DFT results

With r2SCAN, we obtain for FeCo3 in Immm a modulus of elasticity in shear of 111 GPa, a Young's modulus (Y) of 282 GPa, a negative ratio of transverse to axial strain of 0.27, a ρ_calc of 8.64 g/cm^3, a bulk modulus of 202 GPa and a universal anisotropy index A^U of 0.83.
With r2SCAN, we obtain for CrNi5 in P-62m a modulus of elasticity in shear of 87.6 GPa, a Young's modulus (Y) of 230 GPa, a negative ratio of transverse to axial strain of 0.31, a ρ_calc of 8.77 g/cm^3, a bulk modulus of 205 GPa and a universal anisotropy index A^U of 0.33.
With r2SCAN, we obtain for Ca4PdAg3 in P4/mmm a modulus of elasticity in shear of 19.3 GPa, a Young's modulus (Y) of 50.4 GPa, a negative ratio of transverse to axial strain of 0.31, a ρ_calc of 5.08 g/cm^3, a bulk modulus of 44.2 GPa and a universal anisotropy index A^U of 0.14.
Calculations on Y2Fe2Ge2C in C2/m with r2SCAN yield a modulus of elasticity in shear of 57.8 GPa, a Young's modulus (Y) of 146 GPa, a negative ratio of transverse to axial strain of 0.27, a ρ_calc of 6.38 g/cm^3, a bulk modulus of 103 GPa and a universal anisotropy index A^U of 1.5.
With r2SCAN, we obtain for GeSiON2 in P21 a modulus of elasticity in shear of 81.7 GPa, a Young's modulus (Y) of 194 GPa, a negative ratio of transverse to axial strain of 0.19, a ρ_calc of 3.75 g/cm^3, a bulk modulus of 103 GPa and a universal anisotropy index A^U of 0.76.
With r²SCAN+U, we obtain for AgNiPd2O6 in C2/m a modulus of elasticity in shear of 25.1 GPa, a Young's modulus (Y) of 68.0 GPa, a negative ratio of transverse to axial strain of 0.36, a ρ_calc of 6.00 g/cm^3, a bulk modulus of 64.7 GPa and a universal anisotropy index A^U of 21.
Calculations on Nb6VAl in Pm-3 with r2SCAN yield a modulus of elasticity in shear of 66.7 GPa, a Young's modulus (Y) of 177 GPa, a negative ratio of transverse to axial strain of 0.32, a ρ_calc of 7.61 g/cm^3, a bulk modulus of 168 GPa and a universal anisotropy index A^U of 0.13.
With r²SCAN+U+rVV10, we obtain for Al2TiCl8 in C2/c a modulus of elasticity in shear of 7.0 GPa, a Young's modulus (Y) of 17.6 GPa, a negative ratio of transverse to axial strain of 0.26, a ρ_calc of 2.27 g/cm^3, a bulk modulus of 11.6 GPa and a universal anisotropy index A^U of 1.2.
Calculations on Pb8Fe3F24 in P-1 with r²SCAN+U yield a modulus of elasticity in shear of 24.8 GPa, a Young's modulus (Y) of 63.9 GPa, a negative ratio of transverse to axial strain of 0.29, a ρ_calc of 7.43 g/cm^3, a bulk modulus of 49.0 GPa and a universal anisotropy index A^U of 0.78.
With r2SCAN, we obtain for ZnIn2Ga6 in P2/m a modulus of elasticity in shear of 13.3 GPa, a Young's modulus (Y) of 36.9 GPa, a negative ratio of transverse to axial strain of 0.39, a ρ_calc of 6.70 g/cm^3, a bulk modulus of 54.5 GPa and a universal anisotropy index A^U of 1.7.
Calculations on YAg3Te3 in R-3 with r²SCAN+rVV10 yield a modulus of elasticity in shear of 17.8 GPa, a Young's modulus (Y) of 47.0 GPa, a negative ratio of transverse to axial strain of 0.32, a ρ_calc of 6.97 g/cm^3, a bulk modulus of 42.8 GPa and a universal anisotropy index A^U of 0.25.
Calculations on Nd3NS3 in Pnma with r2SCAN yield a modulus of elasticity in shear of 32.5 GPa, a Young's modulus (Y) of 82.6 GPa, a negative ratio of transverse to axial strain of 0.27, a ρ_calc of 5.53 g/cm^3, a bulk modulus of 57.1 GPa and a universal anisotropy index A^U of 0.36.
Calculations on Y3InS6 in Pnnm with r2SCAN yield a modulus of elasticity in shear of 41.0 GPa, a Young's modulus (Y) of 106 GPa, a negative ratio of transverse to axial strain of 0.29, a ρ_calc of 4.45 g/cm^3, a bulk modulus of 84.9 GPa and a universal anisotropy index A^U of 0.13.
With r²SCAN+U, we obtain for Sr2LaFe3O9 in P-3m1 a modulus of elasticity in shear of 98.5 GPa, a Young's modulus (Y) of 248 GPa, a negative ratio of transverse to axial strain of 0.26, a ρ_calc of 5.96 g/cm^3, a bulk modulus of 172 GPa and a universal anisotropy index A^U of 0.06.
Calculations on YAlS3 in Pnma with r2SCAN yield a modulus of elasticity in shear of 43.7 GPa, a Young's modulus (Y) of 113 GPa, a negative ratio of transverse to axial strain of 0.29, a ρ_calc of 3.66 g/cm^3, a bulk modulus of 90.0 GPa and a universal anisotropy index A^U of 0.23.
With r2SCAN, we obtain for Co5IrAl6 in Cmmm a modulus of elasticity in shear of 130 GPa, a Young's modulus (Y) of 314 GPa, a negative ratio of transverse to axial strain of 0.21, a ρ_calc of 7.60 g/cm^3, a bulk modulus of 181 GPa and a universal anisotropy index A^U of 0.27.
With r²SCAN+U, we obtain for BaTmFe4O7 in P21 a modulus of elasticity in shear of 39.2 GPa, a Young's modulus (Y) of 106 GPa, a negative ratio of transverse to axial strain of 0.35, a ρ_calc of 5.99 g/cm^3, a bulk modulus of 119 GPa and a universal anisotropy index A^U of 0.31.
With r²SCAN+U, we obtain for Cs2KMoF6 in Fm-3m a modulus of elasticity in shear of 18.4 GPa, a Young's modulus (Y) of 47.6 GPa, a negative ratio of transverse to axial strain of 0.29, a ρ_calc of 4.36 g/cm^3, a bulk modulus of 38.4 GPa and a universal anisotropy index A^U of 1.1. When it is measured, the density is 4.32 g/cm³ (elpasolite, powder).
Calculations on C6H6I2N2O in P-1 with r²SCAN+rVV10 yield a modulus of elasticity in shear of 7.6 GPa, a Young's modulus (Y) of 19.6 GPa, a negative ratio of transverse to axial strain of 0.29, a ρ_calc of 2.83 g/cm^3, a bulk modulus of 12.4 GPa and a universal anisotropy index A^U of 7.5.
With r2SCAN, we obtain for AlZr4N3 in P63/mmc a modulus of elasticity in shear of 123 GPa, a Young's modulus (Y) of 303 GPa, a negative ratio of transverse to axial strain of 0.23, a ρ_calc of 6.34 g/cm^3, a bulk modulus of 190 GPa and a universal anisotropy index A^U of 0.09.
With r2SCAN, we obtain for SmCo3B2 in P6/mmm a modulus of elasticity in shear of 132 GPa, a Young's modulus (Y) of 325 GPa, a negative ratio of transverse to axial strain of 0.23, a ρ_calc of 8.78 g/cm^3, a bulk modulus of 200 GPa and a universal anisotropy index A^U of 0.07.
With r2SCAN, we obtain for Ag6PtF12 in R-3 a modulus of elasticity in shear of 10.5 GPa, a Young's modulus (Y) of 29.7 GPa, a negative ratio of transverse to axial strain of 0.42, a ρ_calc of 6.28 g/cm^3, a bulk modulus of 63.1 GPa and a universal anisotropy index A^U of 0.42.
Calculations on YCuO3 in Pbcm with r2SCAN yield a modulus of elasticity in shear of 68.0 GPa, a Young's modulus (Y) of 176 GPa, a negative ratio of transverse to axial strain of 0.30, a ρ_calc of 5.52 g/cm^3, a bulk modulus of 142 GPa and a universal anisotropy index A^U of 0.82.
Calculations on BaLaPd2Ga2 in P-3m1 with r2SCAN yield a modulus of elasticity in shear of 11.1 GPa, a Young's modulus (Y) of 31.5 GPa, a negative ratio of transverse to axial strain of 0.41, a ρ_calc of 6.95 g/cm^3, a bulk modulus of 58.1 GPa and a universal anisotropy index A^U of 0.37.